FeSb$_{2}$ (010) (Pnnm), 9.6 Å thick layer; DFT (PBEsol) (remark: doubtful); surface formation energy: 1.3 J/m^2
HfGeO4 (I41/a); DFT-LDA (remark: doubtful: it includes the strain energy of another functional's geometry); formation enthalpy: -3.0 eV/atom
SnBiSbTe$_{4}$ (R3m); r2SCAN+rVV10; calculated band-gap energy: 0.4 eV
BiSc$_{3}$Se$_{2}$Te$_{4}$, free-standing 2D crystal; DFT (PBE); reciprocal of the direction-averaged inverse hole effective mass: 0.452 mₑ
Co$_{2}$Ni$_{3}$Si$_{10}$ (C2/m), Fe$_{\mathrm{Ni}}$ (site 2 of 2), 1 in every 6 substituted; DFT-LDA (remark: doubtful: it includes the strain energy of another functional's geometry); ΔE$_{sub}$: -0.3 eV
Ge2Si3 (C2/m), B substituting for Si (site 2 of 3), 16.7% B; DFT (PBE); cell length a: 12.78 angstrom; cell parameter along the b axis: 3.736 angstrom; unit-cell parameter c: 9.470 angstrom; ⟨d$_{NN}$⟩ (dopant site, 4-fold coordination): 2.101 angstrom; change in cell volume per atom: -8.879 %
HgCd$_{2}$STe$_{2}$ (P3m1), Bi$_{\mathrm{Te}}$ (next to 1 Cd and 3 Hg), 1 in every 8 substituted; DFT (PBE) (remark: doubtful: the moment doesn't fit the electron count, so bands are partly filled on this k-mesh); M$_{tot}$ per cell: 0.667 Bohr magnetons; maximum atom-resolved spin moment: 0.108 Bohr magnetons
SnGe (11-20) (P6$_{3}$mc), H-passivated thin film, t = 6.5 Å; PET-OMat-S (machine-learned potential); E$_{surf}$ with the bulk solid and H$_{2}$ molecules as reference states: 0.338 J/m^2
TiSnSe$_{4}$ (P2/m), free-standing 2D crystal, number of layers: 4; rVV10; cleavage energy E$_{cl}$: 0.5 J/m^2
Si$_{5}$C$_{2}$Ge$_{3}$ (Cm), neutral V$_{\mathrm{C}}$ (site 1 of 2), periodic cell with 30 atoms; r2SCAN meta-GGA; N(E) within ~0.4 eV of E$_{F}$: 0.161 states/eV per atom
Li$_{2}$GaAlO$_{4}$ (C2/m); DFT (PBE); reciprocal of the direction-averaged inverse hole effective mass: 1.176 mₑ
AuSbTe$_{2}$ (R3m), Pb$_{\mathrm{Au}}$, 1 in every 7 substituted; DFT (PBE); N(E) within ~0.4 eV of E$_{F}$: 0.554 states/eV per atom
CoCO3 (R-3c), neutral O vacancy, 40-atom cell, from the pure elements; DFT (PBE); ΔE$_{f}$: 4.4 eV
Ti3CN2 (P21/m), B substituting for N (site 1 of 2), 12.5% B; WC; N(E) within ~0.4 eV of E$_{F}$: 0.306 states/eV per atom
KNaF2 (R-3m), (11-20) surface, 7.0 Å film; SevenNet-l3i5 (machine-learned potential); surface formation energy: 0.4 J/m^2
TaS$_{2}$, free-standing 2D crystal; DFT (PBEsol); calculated band-gap energy: 0.0 eV
β-Ge$_{3}$N$_{4}$ (0001), 4.7 Å thick layer; DFT (PBE); calculated band-gap energy: 0.3 eV
4H-Ge, neutral Ge$_{\mathrm{i}}$, 32-atom supercell, elemental reference states; DFT (PBE) (remark: doubtful); ΔE$_{f}$: 2.5 eV
TaMoS$_{2}$Te$_{2}$ (P-6m2), Sb$_{\mathrm{Mo}}$, 1 in every 4 substituted; rev-vdW-DF2; cell length a: 3.494 angstrom; unit-cell parameter c: 13.02 angstrom; ⟨d$_{NN}$⟩ (dopant site, 6-fold coordination): 2.662 angstrom; change in cell volume per atom: 5.842 %
HgZn$_{3}$S$_{4}$ (010) (Cm), 9.6 Å thick layer; LAK (remark: doubtful: it includes the strain energy of another functional's geometry); surface formation energy: 0.4 J/m^2
MoPt$_{2}$ (010) (Immm), 3.9 Å thick layer; DFT (PBE) (remark: doubtful: it includes the strain energy of another functional's geometry); surface formation energy: 2.5 J/m^2
GaS, As$_{\mathrm{S}}$ in a sheet, 1 in every 18 substituted; DFT (PBEsol); calculated width of the largest electronic gap close to E$_{F}$: 1.677 eV; calculated gap between the highest occupied and lowest unoccupied levels: 0.147 eV
cubic SrF2 (Fm-3m), (111) surface, 10.0 Å film; HSEsol; CBM depth below vacuum: 1.1 eV
β-LiAl (Fd-3m), neutral Al vacancy, 32-atom cell, Al-rich; rSCAN (remark: doubtful: it includes the strain energy of another functional's geometry); ΔE$_{f}$: 1.0 eV
W$_{2}$MoS$_{3}$Se$_{3}$ (Cm), free-standing 2D crystal, 1 ML; PBE+D3(BJ); average nearest-neighbor distance ⟨d$_{NN}$⟩: 2.446 angstrom; z$_{max}$ − z$_{min}$ of the atomic positions: 3.445 angstrom; cell length a: 3.221 angstrom; cell parameter along the b axis: 16.71 angstrom
HfNb$_{3}$N$_{4}$ (100) (Imm2), 6.0 Å thick layer; r2SCAN meta-GGA; work function Φ: 3.9 eV
W$_{4}$Ge$_{3}$Si$_{5}$ (Amm2), Sn$_{\mathrm{Ge}}$ (site 2 of 3), 1 in every 6 substituted; r2SCAN meta-GGA; ΔE$_{sub}$: 1.2 eV
orthorhombic MgSiN$_{2}$ (100) (Pna2$_{1}$), 10.6 Å thick layer; DFT (PBE); ionization potential (IP): 4.8 eV
2H-SiC (10-10) (P6$_{3}$mc), H-passivated thin film, t = 10.7 Å; DFT (PBE); calculated band-gap energy: 2.7 eV [experimental value: bulk SiC (2H, P63mc): band gap 3.2 eV]
YSc$_{2}$In$_{2}$N$_{5}$ (110) (I4mm), 9.4 Å thick layer; DFT (PBE); calculated smallest valence-to-conduction band gap at the same k-point: 0.369 eV
HfTiO4 (I-4m2), (100) surface, 9.7 Å film; DFT (PBEsol); ionization potential (IP): 6.4 eV
B2 CoAl (Pm-3m); r2SCAN meta-GGA (remark: doubtful); average electron speed at the Fermi level: 3.098 10⁵ m/s